DFT (r2SCAN) gives alpha-ZnSO$_{4}$ a self-trapping energy of the hole polaron of 0.98 eV and a hole polaron level depth (ε$_{pol}$ − E$_{VBM}$) of 2.67 eV.
DFT (r2SCAN) gives LiIrGaAl (space group F$\bar{4}$3m, #216) a bulk modulus K of 147 GPa.
DFT (r2SCAN) gives Ta$_{2}$GeB$_{2}$ (space group Pmmn, #59) a V/N of 11.9 A^3/atom.
DFT (r2SCAN) predicts that AuCu3-type ScGa$_{3}$ has a bulk modulus K of 83 GPa.
r²SCAN+rVV10 gives the (010) surface plane of IrAsSe (space group Pca2$_{1}$, #29) an ionization potential (IP) of 5.55 eV.
DFT (r2SCAN) predicts that W$_{4}$Al$_{3}$B$_{4}$ (space group Immm, #71) has a bulk modulus K of 257 GPa.
DFT (r2SCAN) gives Sc$_{9}$Ge$_{11}$ (space group Pmmn, #59) a V/N of 19.0 A^3/atom.
DFT (r2SCAN) predicts that Sn(SO$_{4}$)F$_{2}$ (space group P2$_{1}$/c, #14) has a crystallographic density D$_{x}$ of 4.18 g/cc, a decomposition energy (negative if stable) of 45 meV per atom and a cohesion energy of 4.19 eV/atom.
the study of doping limits (r²SCAN+rVV10, against HSE06's band edges) gives LiAlP$_{2}$Se$_{6}$ (space group P$\bar{3}$1c, #163) an n-type dopability limit below the conduction-band minimum (CBM) of 0.96 eV.
r²SCAN+rVV10 gives a neutral As vacancy in CsAsS$_{2}$ (space group C2/m, #12) (in the arsenic-rich limit) an E$_{f}$ of 1.35 eV.
DFT (r2SCAN) predicts that LiSr2BiSe (space group P21/m) has a V/N of 30.0 A^3/atom.
r²SCAN+rVV10 predicts that Ba2TaSbP2 (space group Pnma) has a crystallographic density D$_{x}$ of 5.61 g/cc, a decomposition energy (negative if stable) of 191 meV per atom and a cohesion energy of 4.76 eV/atom.
an independent-particle absorption spectrum (r²SCAN, shifted to HSE06's gap) predicts that Li$_{8}$Sr$_{3}$Ca$_{3}$CuP$_{3}$N$_{12}$ (space group P2$_{1}$, #4) (gap: HSE06, wavelength: 589, thickness: 500) has a theoretical blueshift of the optical absorption onset from the electronic band gap of 0.42 eV, a refractive index at 589 nm of 2.20 and a birefringence at a wavelength of 589 nm of 0.099.
DFT (r2SCAN) predicts that NaAlCr$_{4}$Te$_{8}$ (space group F$\bar{4}$3m, #216) has a bulk modulus K of 47 GPa.
DFT (r2SCAN) predicts that WSi$_{2}$N$_{4}$ (space group P6$_{3}$/mmc, #194) has a theoretical min. direct gap of 2.56 eV.
hybrid DFT (HSE06) predicts that LiZn$_{2}$AlS$_{4}$ (space group Pmn2$_{1}$, #31) has a theoretical band gap E$_{g}$ of 4.13 eV.
DFT (r2SCAN) gives Bi$_{2}$O$_{3}$ (space group Pa$\bar{3}$, #205) a net spin moment of 0.00 μB per atom.
DFT (r2SCAN) gives the (11-23) surface of Y2Mo3N6 (space group P63/mcm) a γ$_{surf}$ of 2.03 J m⁻².
DFT (r2SCAN) predicts that Pd$_{3}$Pb$_{3}$Bi$_{4}$ (space group P4/m, #83) (slab: large) (remark: −0.87 eV on another face) has a CO adsorption energy using the regularized-restored SCAN (r²SCAN) functional of -1.48 eV.
DFT (r2SCAN) predicts that SnMo$_{2}$O$_{8}$ (space group P$\bar{3}$m1, #164) has a net spin moment of 0.00 μB per atom.
DFT (r2SCAN) predicts that Zr4Cu4In3Ge (space group P-43m) has a net spin moment of 0.00 μB per atom.
r²SCAN+rVV10 predicts that ZrTi$_{4}$MoO$_{13}$ (space group C2/m, #12) has a shear elastic modulus of 55 GPa and a Young's modulus of 144 GPa.
DFT (r2SCAN) predicts that CsLuAu$_{2}$Sb$_{2}$ (space group P6$_{3}$/mmc, #194) has a bulk modulus K of 45 GPa.
DFT (r2SCAN) predicts that the (02$\bar{2}$1) surface plane of Cu$_{3}$Ta$_{4}$O$_{12}$ (space group R3c, #161) has a γ$_{surf}$ of 1.10 J m⁻².